rev-vdW-DF2 run on CoMo₂B₂ (space group Immm) finished: density of states within about 0.2 eV of the Fermi energy = 0.537 states/eV per atom
HSE06 run on GaPdSrBa (space group R3m) finished: density of states within about 0.2 eV of the Fermi energy = 0.839 states/eV per atom, average band velocity magnitude at EF = 3.951 10⁵ m/s
HISS run on Ru₂Mo₃Cr (space group R3̄m), +1.2% biaxial strain in the (11-20) plane finished: density of states within about 0.2 eV of the Fermi energy = 0.514 states/eV per atom, strain-induced change in total energy = 6.365 meV/atom, mean in-plane stress (negative in compression) = 5.811 GPa
HSE06 run on Al₂AgZn (space group P4/mmm) finished: density of states within about 0.2 eV of the Fermi energy = 0.279 states/eV per atom
HSE03 run on Bi₂O₂Te (space group I4/mmm), +3% uniaxial strain along [001] finished: density of states within about 0.2 eV of the Fermi energy = 0.047 states/eV per atom, strain-induced change in total energy = 4.851 meV/atom, uniaxial normal stress (compression negative) = 2.557 GPa
LDA run on Zr₂Si (space group I4/mcm), on the lattice of Zr2Ge finished: density of states within about 0.2 eV of the Fermi energy = 0.558 states/eV per atom
LDA run on WMoIrNi (space group Pmmm) finished: density of states within about 0.2 eV of the Fermi energy = 0.675 states/eV per atom, average band velocity magnitude at EF = 4.262 10⁵ m/s
WC run on MgLaNi2P2 (space group P-3m1) finished: density of states within about 0.2 eV of the Fermi energy = 0.494 states/eV per atom
r²SCAN+rVV10 run on SnNi₂MnSc₂ (space group P3̄m1) finished: density of states within about 0.2 eV of the Fermi energy = 0.502 states/eV per atom, spin polarization around the Fermi energy = 12.25 %, maximum atom-resolved spin moment = 4.096 μB
LDA (VWN) run on W₃Ta₂V (space group P4/mmm), on the lattice of TiTa2W3 finished: density of states within about 0.2 eV of the Fermi energy = 0.829 states/eV per atom
MS0 run on CuRh₂ScB (space group P4/mmm) (remark: doubtful: the cell isn't fully relaxed) finished: density of states within about 0.2 eV of the Fermi energy = 0.288 states/eV per atom
PBEsol+U run on Zn₂Ca₂Eu (space group Cmmm) finished: density of states within about 0.2 eV of the Fermi energy = 0.890 states/eV per atom, spin polarization around the Fermi energy = -1.25 %, maximum atom-resolved spin moment = 6.817 μB